Calculations on an H atom (neighbours In at 1.73 Å (which has 4 O); nearest O at 2.83 and 2.94 Å) at interstitial H (charge -1; as H on metal; nearest metals In at 1.7 Å, Ga at 3.1 Å, Ga at 3.5 Å, Zn at 3.7 Å and Ga at 3.7 Å) in a-InGaZnO4 (low density, 5.24 g/cc) with LAK on r2SCAN geometries (remark: such values missed their lab check, which had only other elements; a learned potential made the glass; usually not the lowest form at this charge) yield a nuclear quadrupole coupling constant C_Q of ²H of 0.061 MHz and an EFG asymmetry parameter η of 0.08.